Computed values

Within transition-state theory on r²SCAN+rVV10 (no better than guessing on published processes), the initial uptake of tetrakis(dimethylamido)hafnium after the inhibitor hexafluoroacetylacetone (enol) (100 Pa; a full layer wherever it stays) on bare W(110) versus amorphous Si3N4 with 4.3 NH2 and 4.3 NH per nm² (precursor at 10 Pa) (remark: this method missed its lab check on sticking probabilities; first steps on ideal surfaces, not a film's selectivity; one patch of a glass that a learned potential made; the slab has a lower form; this approach missed its lab check on selectivity; uptake on Si3N4 may be too low; uptake on W(110) is rough) is found to have a log10 of the relative uptake rate on W(110) versus Si3N4 at 150 °C of 21.9, a log10 of the relative uptake rate on W(110) versus Si3N4 at 250 °C of 17.7 and a log10 of the relative uptake rate on W(110) versus Si3N4 at 350 °C of 14.9.
Within HSE06 on r²SCAN geometries, a Ga atom (bonded to 4 O; 3.86 Å from the defect) at an O vacancy holding two H (charge +2; as one H on metal and a hydroxyl; the missing O was bonded to 1 In and 3 Ga; nearest metals Ga at 1.9 Å, Ga at 2.2 Å, Ga at 2.3 Å, In at 2.5 Å and Ga at 3.6 Å) in amorphous In-Ga oxide (In:Ga = 1:5) (remark: such values missed their lab check; a learned potential made the glass) is found to have a gallium-71 quadrupolar coupling C_Q of 29.6 MHz.
An O atom (bonded to 1 In and 2 Ga; to 2 In and 1 Ga without the defect; 2.46 Å from the defect) at interstitial H (charge -1; as H on metal; nearest metals In at 1.8 Å, In at 2.2 Å, Ga at 2.9 Å, In at 3.0 Å and Zn at 3.7 Å) in amorphous indium gallium zinc oxide with an atomic ratio of In:Ga:Zn = 3:1:1 was studied in r2SCAN meta-GGA (remark: such values missed their lab check; a learned potential made the glass; usually not the lowest form at this charge; includes a lasting rearrangement of the glass), where its ¹⁷O quadrupolar coupling constant C_Q equals 5.08 MHz and its quadrupole asymmetry parameter η equals 0.63.
C incorporated on the Zn sublattice (C_Zn) in cubic zinc(II) selenide was studied in r2SCAN meta-GGA (remark: this charge state isn't settled), where its r_min(C–Se), charge state q = +1 equals 2.00 Å, its Δr(C) from the lattice site, q = +1 equals 0.38 Å, its r_min(C–Se), charge state q = -1 equals 1.92 Å, its Δr(C) from the lattice site, q = -1 equals 1.75 Å, its r_min(C–Se), charge state q = -3 equals 1.88 Å and its Δr(C) from the lattice site, q = -3 equals 2.76 Å.
Within r2SCAN meta-GGA, an O atom (bonded to 4 Zn; 3.00 Å from the defect) at an O vacancy holding one H (charge -1; as H on metal; the missing O was bonded to 1 Ga and 2 Zn; nearest metals Zn at 1.6 Å, Zn at 1.7 Å, Zn at 2.1 Å, Zn at 2.2 Å and Zn at 3.3 Å) in amorphous indium gallium zinc oxide with an atomic ratio of In:Ga:Zn = 1:1:4 (remark: such values missed their lab check; a learned potential made the glass; it may ionize in a larger cell; metals trap two of the electrons, and in HSE06 such forms are almost never as stable as charge +1; includes a lasting rearrangement of the glass) is found to have a ¹⁷O quadrupolar coupling constant C_Q of -1.84 MHz and a quadrupole asymmetry parameter η of 0.47.
Within HSE06 hybrid DFT, Cl in an interstitial position (Cl_i) in magnesium aluminum oxide spinel (space group Fd-3m, no. 227) (remark: the guest may have taken a host atom's site) is found to have a r_min(Cl–Al), charge state q = -1 of 2.30 Å.
Within transition-state theory on optB88-vdW//r²SCAN+rVV10, the reaction O-H* + HfCp(NMe2)3 → O-Hf(C5H5)(NMe2)2* + HNMe2 (HfCp(NMe2)3 = (cyclopentadienyl)tris(dimethylamido)hafnium) at a full inhibitor layer of benzenethiol (bound by PhSH + OH* → C6H5S* + H2O; 4.2 per nm²), less one molecule per cell, on amorphous HfO2 with 6.7 OH/nm² (lateral cell area 1.19 nm², under 10 Pa of gas) (remark: not checked against measurements; a surface atom is drawn up, over an unknown barrier; from a constrained structure, not a true saddle; one patch of a glass that a learned potential made; the true top may be higher; with estimated vibrations) is found to have a log10 of the net rate per site in s⁻¹ at 150 °C, for this reaction in the absence of competing ones of -5.0, a log10 of the net rate per site in s⁻¹ at 250 °C, for this reaction in the absence of competing ones of -5.4 and a log10 of the net rate per site in s⁻¹ at 350 °C, for this reaction in the absence of competing ones of -5.7.
Within PBEsol on HSE06 geometries, Ti on Sn's site in rutile SnO2 (space group P42/mnm) (charge +1, spin 1/2, about C2v symmetry, nucleus: Sn with 6 O at 2.05 to 2.09 Å, 4.83 Å from the atom with the most spin, mean of 4 alike) (remark: the isotropic part lacks core polarization) is found to have a Fermi contact term of the ¹¹⁹Sn hyperfine interaction of 23.0 MHz and an axial component b of the tin-119 hyperfine tensor (A∥ = A_iso + 2b) of -0.21 MHz.
The reaction N-H* + MoO2Cl2 → N-MoO2Cl* + HCl at a full inhibitor layer of butylamine (bound by BuNH2 → C4H11N*; 1.7 per nm²), less one molecule per cell, on amorphous Si3N4 with surface densities of 4.3 NH2 and 4.3 NH per nm² (lateral cell area 1.16 nm², under 10 Pa of gas) was studied in transition-state theory on optB88-vdW//r²SCAN+rVV10 (remark: not checked against measurements; from a constrained structure, not a true saddle; its edge-sharing tetrahedra may be unusually reactive; one patch of a glass that a learned potential made; the products lie above the transition state; the slab has a lower form; with estimated vibrations), where its log10 of the net rate per site in s⁻¹ at 250 °C, for this reaction in the absence of competing ones equals 4.2, its log10 of the net rate per site in s⁻¹ at 400 °C, for this reaction in the absence of competing ones equals 4.2 and its log10 of the net rate per site in s⁻¹ at 550 °C, for this reaction in the absence of competing ones equals 4.1.
Within r2SCAN meta-GGA, the (110) antiphase boundary in zinc(II) sulfide (space group F-43m, no. 216) (laterally displaced from the ideal structure) is found to have a dilatation normal to the fault plane of 0.13 Å.
Within ωB97X-D3(BJ), gaseous B2(OH)4 (name: tetrahydroxydiboron) is found to have a B–O bond length of 1.371 Å, an O–H bond length of 0.964 Å and an interatomic distance d(B-B) of 1.720 Å.
GaN:Sn (P6_3mc, N_Sn = 9.2×10²⁰ cm⁻³, substitutional on 2.08% of the Ga sublattice) (periodic neutral impurities, r2SCAN lattice of the undoped host, spin-orbit coupling neglected) was studied in r2SCAN meta-GGA (remark: the same calculation in HSE06 missed its lab check), where its calculated electron-induced band gap change in the pristine host (jellium model, equal carrier density) equals -0.017 eV, its absorption-edge upshift ΔE (undoped host + jellium, same electron concentration n) equals 1.316 eV, its electron optical mass in the jellium-doped pure host at equal carrier density equals 0.419 m0 and its bare free-carrier plasmon energy of the impurity-free host with the same number of added electrons in jellium equals 1.73 eV.
A Ga atom (bonded to 4 O at 1.83 to 1.87 Å) in low-density non-crystalline InGaZnO4 (mass density 4.75 g/cm³) (quenched sample no. 7, free of defects) was studied in r²SCAN with semicore states (remark: such values missed their lab check; a learned potential made the glass), where its gallium-71 quadrupolar coupling C_Q equals 12.9 MHz.
Within DD-RSH-CAM, Zr incorporated on the Sc sublattice (Zr_Sc) in Al7N8Sc (space group Cm, no. 8) (ordered alloy) (remark: a lower state may be missing; a charge may not be stable; a further charge may be stable; this method missed its lab check) is found to have a lower limit of the stable charge states of -1 e.
Within r²SCAN+rVV10 + harmonic transition-state theory on rescaled r²SCAN geometries and vibrations, F diffusing interstitially in trinickel silicide (space group Pm-3m, no. 221) (remark: not checked against measurements; most of the impurity would be trapped at vacancies, so a measured diffusivity would be lower) is found to have a log₁₀ D (D in m²/s) at 100 °C of -20.4, a log₁₀ D (D in m²/s) at 400 °C of -14.0, a log₁₀ D (D in m²/s) at 800 °C of -11.0, an activation energy for diffusion from the Arrhenius slope at 400 °C of 1.07 eV and a log10 of the diffusion pre-exponential factor D_0 (m²/s) at 400 °C of -6.0.
the gas-phase reaction Al(N(CH3)2)Br2 → AlHBr2 + CH3NCH2 was studied in RPBE//PBE0-D3(BJ) (remark: the same calculation in ωB97M-V missed its lab check on main-group barriers), where its ΔH‡ at 298 K for one step equals 145.3 kJ/mol.
an isolated system of one neutral silicon atom and one neutral bismuth atom (lab energies for Bi on stationary Si, classical scattering off the repulsive wall of the lowest electronic state found) was studied in scalar-relativistic r²SCAN (remark: not checked against measurements), where its stopping cross section due to elastic nuclear collisions at 844 eV equals 770 eV Å², its stopping cross section due to elastic nuclear collisions at 2532 eV equals 1410 eV Å², its stopping cross section due to elastic nuclear collisions at 8441 eV equals 2500 eV Å² and its stopping cross section due to elastic nuclear collisions at 25323 eV equals 3740 eV Å².
Within r²SCAN+rVV10, the reaction O-H* + SiH2Cl2 → O-SiH2Cl* + HCl (first ligand exchange) on Si(100)-(2×1) fully terminated by H–Si–Si–OH dimers, all oriented the same way along the row (1.18 nm² surface cell) (remark: this method missed its lab check on barriers) is found to have an E_a (from the adsorbed state) of 0.45 eV, a transition-state energy relative to the separated reactants of -0.03 eV, a reverse activation energy relative to the adsorbed products of 0.61 eV and an overall ΔE‡ including the desorption step (greatest rise from any state to any that follows it) of 0.45 eV.
Within DD-r²SCAN, C on O's site in beta-Ga2O3 (space group C2/m) (on the O site with 3 Ga neighbours at a mean 1.87 Å, net spin 0 μB at charge 0 and 1 μB at charge -1) is found to have a configuration-coordinate difference ΔQ between the q = 0 and q = -1 equilibrium geometries of 4.00 amu^½ Å and a largest single-atom relaxation between charge states 0 and -1 of 0.62 Å.
the aqueous conversion of [Cr(OH)4(H2O)2]⁻ (octahedral, quartet) to [Cr(OH)4(H2O)]⁻ (square pyramidal, quartet) (balanced by liquid water) was studied in r²SCAN-D4/SMD//B3LYP-D4 with no outer waters (remark: not checked against measurements), where its standard Gibbs free energy change at 25 °C equals 21.2 kJ/mol.
Within r²SCAN+rVV10, pseudomorphic Rh on bare TiN(100) (2 monolayers) is found to have a work function of 4.44 eV, a d_min between first-ML atoms and substrate N of 2.06 Å, a first-layer Bader charge per atom of -0.15 e, an unsigned Hirshfeld spin moment per atom in the outermost layer of 1.53 Bohr magnetons and an ε_d − E_F (top layer) of -1.90 eV.
Within scalar-relativistic LDA, an isolated system of one neutral tellurium atom and one neutral gold atom (lowest-energy state found, classical scattering from the repulsive branch, as a function of c.m. collision energy) (remark: not checked against measurements) is found to have a momentum-transfer cross section at 100 eV of 5.70 Å², a momentum-transfer cross section at 300 eV of 3.84 Å², a momentum-transfer cross section at 1000 eV of 2.24 Å² and a momentum-transfer cross section at 3000 eV of 1.26 Å².
Within DFT (PBEsol), antisite mixing between the sublattices of AlCu (space group C2/m, no. 12) (LRO parameter 0.76, ordered = 1, random = 0) is found to have a typical nearest-neighbor distance d(Al–Al) of 2.73 Å, a typical separation of Al from its nearest Cu neighbour of 2.44 Å and a typical nearest-neighbor distance d(Cu–Cu) of 2.52 Å.
Within RPBE-D3//r²SCAN+rVV10, Si2Cl6 on the (101) surface of α-cristobalite SiO2 carrying 4.9 Si–CH3 groups per nm² (0.61 intact molecules per nm²) (remark: not checked against measurements) is found to have an adsorption energy (negative if bound) of -0.43 eV.